- silicon disulfide (SiS2) (P42/nmc, #137), freestanding sheet, 1-layer: PBE+D3(BJ) electron effective mass 0.28 m_e
- PbZr2SiO8 (I-4m2, #119): mBJ (remark: doubtful) electron effective mass 1.20 m_e
- GaScAlYN4 (Cm, #8): LDA electron effective mass 0.43 m_e
- ordered SrHf0.5Zr0.5O3 (I4/m, #87): WC electron effective mass 0.67 m_e
- WSSe (R3m, #160), freestanding sheet, 1-layer: PBE+D3(BJ) (remark: doubtful) electron effective mass 0.65 m_e
- HfSSe (Cm): PBE (remark: doubtful) electron effective mass 0.49 m_e
- ordered WS0.5Se1.5 (C2/m, #12), freestanding sheet, 1-layer: optB88-vdW electron effective mass 0.37 m_e
- Ti2PbCaO6 (Pmm2, #25): LDA+U (remark: doubtful) electron effective mass 0.93 m_e